Calculated properties

DFT-PBEsol run on CoPt2Cu (R3m, no. 160) finished: lowest Γ-point phonon frequency excluding acoustic modes (imaginary reported as negative) = 54.56 cm-1
DFT-PBEsol run on SrCuGaN (P4/nmm, no. 129) finished: lowest Γ-point phonon frequency excluding acoustic modes (imaginary reported as negative) = 85.19 cm-1
rigid-ion Morse (force field) run on Ca5ZnO6 (C2/m, no. 12) finished: lowest Γ-point phonon frequency excluding acoustic modes (imaginary reported as negative) = 54.33 cm-1
PET-OMat-S (machine-learned potential) run on BaIrRhCu (R3m, no. 160) finished: lowest Γ-point phonon frequency excluding acoustic modes (imaginary reported as negative) = 47.55 cm-1
DFT-PBEsol run on K2SrZn2S4 (C2/m, no. 12) finished: lowest Γ-point phonon frequency excluding acoustic modes (imaginary reported as negative) = 57.05 cm-1
vdW-DF3-opt2 run on ScVFe2 (P4/mmm, no. 123) finished: lowest Γ-point phonon frequency excluding acoustic modes (imaginary reported as negative) = 127.0 cm-1
DFT-PBEsol run on Ti4CrAlN2 (P-6m2, no. 187) finished: lowest Γ-point phonon frequency excluding acoustic modes (imaginary reported as negative) = 78.04 cm-1
DFT-r2SCAN run on Fe5Pt3Pd2 (P4/mmm, no. 123) finished: lowest Γ-point phonon frequency excluding acoustic modes (imaginary reported as negative) = 43.03 cm-1